Crystal	Case	Theory	Remark	Core-level In 3d binding-energy shift (relative to its element's mean in the defect-free film) [eV]
amorphous InGaZnO<sub>4</sub> with a low mass density of 5.24 g cm⁻³	In atom (with a share of the trapped electrons; neighbours O at 2.12, 2.16 and 2.28 Å; nearest metal Zn at 2.60 Å; 1.79 Å from the defect) at an O vacancy (charge 0; the missing O was bonded to 1 In and 2 Zn; nearest metals Zn at 1.6 Å, In at 1.8 Å, Zn at 2.1 Å, Zn at 3.8 Å and In at 4.0 Å)	HSE06 ΔSCF on r2SCAN geometries	not checked against measurements; a learned potential made the glass	-0.08
amorphous In-Ga-Zn oxide (In:Ga:Zn = 10:1:1)	In atom (neighbours O at 2.15, 2.16, 2.18, 2.22 and 2.61 Å; H at 1.90 Å; nearest metal In at 3.06 Å; 1.9 Å from the defect) at an O vacancy holding one H (charge +1; as H on metal; the missing O was bonded to 3 In; nearest metals In at 2.1 Å, In at 2.3 Å, In at 2.4 Å, In at 2.9 Å and Zn at 3.2 Å)	HSE06 ΔSCF on r2SCAN geometries	not checked against measurements; a learned potential made the glass; without the cell's charged background, about 0.2 eV higher per unit of positive charge	0.62
amorphous In<sub>2</sub>O<sub>3</sub> (a-In<sub>2</sub>O<sub>3</sub>)	In atom (with a share of the trapped electrons; neighbours O at 2.24, 2.24, 2.26, 2.32 and 2.41 Å; nearest metal In at 3.04 Å; 1.75 Å from the defect) at an O vacancy (charge 0; the missing O was bonded to 3 In; nearest metals In at 1.5 Å, In at 1.8 Å, In at 3.0 Å, In at 3.6 Å and In at 3.7 Å)	LAK ΔSCF on r2SCAN geometries	not checked against measurements; a learned potential made the glass	-0.09
amorphous In-Ga-Zn-O (In:Ga:Zn = 2:1:1)	In atom (neighbours O at 2.10, 2.11, 2.16, 2.17 and 2.22 Å; nearest metal In at 3.15 Å; 2.14 Å from the defect) at an O vacancy (charge +2; the missing O was bonded to 4 In; nearest metals In at 2.1 Å, In at 2.5 Å, In at 2.6 Å, In at 2.7 Å and Zn at 3.6 Å)	LAK ΔSCF on r2SCAN geometries	not checked against measurements; a learned potential made the glass; without the cell's charged background, about 0.2 eV higher per unit of positive charge	0.51